r²SCAN+rVV10 predicts that orthorhombic KAuH3 [Cmmm] has a magnetization M of 0.00 μB/atom. r²SCAN+U, without spin-orbit coupling, over all directions gives double perovskite Tl2NiMnO6 a conduction-band effective mass of 0.30 mₑ. DFT-r2SCAN gives triclinic PbHfGeO5 [P-1] (temperature: 300) a c-axis phonon thermal conductivity κph at T = 300 K (Boltzmann transport equation, r²SCAN meta-GGA) of 2.02 W/m·K. r²SCAN+U gives rhombohedral HgNiMn2O6 [R-3] a bulk modulus K of 174 GPa. DFT-r2SCAN predicts that the (10-11) surface of Ti2GaN [P63/mmc] has a surface formation energy of 2.01 J/m2. r²SCAN+rVV10 gives monoclinic Cd2InBi5 [Cm] a magnetization M of 0.00 μB/atom. DFT-r2SCAN gives the (112) surface plane of tetragonal BaSrAuSb [P4/nmm] a surface formation energy of 0.54 J/m2. DFT-r2SCAN predicts that hexagonal PdP [P6_3/mmc] has a density of 7.33 g/cm^3, an energy relative to competing phases of 234 meV atom⁻¹, an E_coh of 4.01 eV atom⁻¹ and a total DOS at the Fermi energy of 0.40 per eV per atom. DFT-r2SCAN gives cubic YCoTe [F-43m] an E_f of -0.71 eV atom⁻¹. DFT-HSE06 gives CsSbTeO6 [Imma] a calculated minimum direct energy gap of 3.00 eV. DFT-r2SCAN gives the (11-20) surface of Ba3Ir2O9 [R3m] a surface formation energy of 0.66 J/m2. DFT-r2SCAN predicts that the (100) surface plane of monoclinic Sb2O(SO4)2 [C2/c] has a surface formation energy of 0.18 J/m2. r²SCAN+rVV10 gives tetragonal CsAu9Ga16 [P4/mmm] a volume per atom of 20.1 A^3/atom. DFT-r2SCAN predicts that rhombohedral LiIn4Se5 [R-3m] has a bulk modulus K of 43 GPa. r²SCAN+rVV10 gives orthorhombic Sr3PdO4 [Pnma] a volume per atom of 15.5 A^3/atom. r²SCAN+rVV10 gives monoclinic Hg2BeTe3 [Cc] a density of 7.33 g/cm^3, an energy relative to competing phases of 17 meV atom⁻¹ and an E_coh of 2.37 eV atom⁻¹. DFT-r2SCAN predicts that the (1-11) surface plane of triclinic CuGaGeSiAs2P2 [P1] (remark: may be polar) has a surface formation energy of 0.99 J/m2. r²SCAN+rVV10 gives monoclinic CuAsTe [C2/c] a calculated VBM–CBM gap of 0.30 eV. DFT-r2SCAN gives monoclinic CuGeSi3As3 [Cm] a density of 4.45 g/cm^3, an E_coh of 3.83 eV atom⁻¹ and a total DOS at the Fermi energy of 0.009 per eV per atom. DFT-PBEsol gives hexagonal ScSe (scandium monoselenide) [P6_3/mmc] an electrical resistivity of a square nanowire 8 nm wide at 300 K of 68.7 μΩ cm. r²SCAN+rVV10 predicts that monoclinic In3AsSe3 [Cm] has a largest principal value of the r2SCAN BTE lattice thermal conductivity tensor at 300 K of 3.46 W/m·K. r²SCAN+rVV10 predicts that monoclinic Sr3LaBi3 [C2] has a magnetization M of 0.00 μB/atom. phonons alone in r²SCAN, at 300 K predicts that DyMg2Ir3 [P-3m1] has a r2SCAN electron mean free path at 300 K of 21.6 nm. DFT-r2SCAN gives kappa-aluminium oxide a shear modulus μ of 117 GPa and an elastic modulus (E) of 298 GPa. As measured, Al2O3 (phase not stated) has a shear modulus of 152 GPa (ceramic, 298 K, 99.5% purity) and a Young's modulus of 370 GPa (>99.8% purity). r²SCAN, from the optical spectrum predicts that rhombohedral Bi3Se4 [R-3m] has a free-carrier plasma energy of 3.33 eV. a learned potential, harmonic, on a structure that the potential relaxed and DFT didn't predicts that monoclinic Li2CuTiO4 [C2/m] has a minimum optical mode frequency at Γ from a machine-learning force field (MLFF, imaginary modes negative) of -39 1/cm, a highest Γ-point phonon frequency without LO-TO splitting (machine-learning potential) of 653 1/cm, a lowest phonon frequency at cell-doubling wavevectors from a machine-learning potential (negative if imaginary) of -38 1/cm, a largest imaginary phonon frequency from a machine-learning potential (given as negative, 0 if none) of -39 1/cm and an upper limit of the phonon spectrum predicted by an ML potential of 766 1/cm. DFT-r2SCAN gives tetragonal CeBiNTe2 [P4/nmm] an E_f of -0.94 eV atom⁻¹. DFT-r2SCAN predicts that the (10-17) surface plane of rhombohedral MgHfS3 [R3c] has a surface formation energy of 0.70 J/m2. HSE06 with spin-orbit coupling predicts that monoclinic KBi(CO3)2 [P2_1] has a HSE06+SOC band gap of 4.62 eV, a HSE06 spin splitting at the valence band maximum of 0.000 meV, a HSE06 linear spin-splitting constant α_VBM of 0.04 eV Å, a Rashba character of the spin texture around the valence band maximum in HSE06 of 0.00 %, a CBM spin splitting (HSE06) of 358 meV and a ΔE_valley (VBM, HSE06) of 0.000 meV. DFT-r2SCAN gives monoclinic TiSnF6 [Cc] (remark: without LO-TO splitting) a highest optical phonon frequency at Γ of 694 1/cm. DFT-r2SCAN gives pyrite-type cadmium peroxide an E_f of -0.67 eV atom⁻¹. r²SCAN+rVV10 gives tetragonal bismuthyl iodide [P4/nmm] a density of 7.94 g/cm^3, an energy relative to competing phases of -45 meV atom⁻¹ and an E_coh of 3.38 eV atom⁻¹. Experiment gives it a density of 7.922 g/cm³.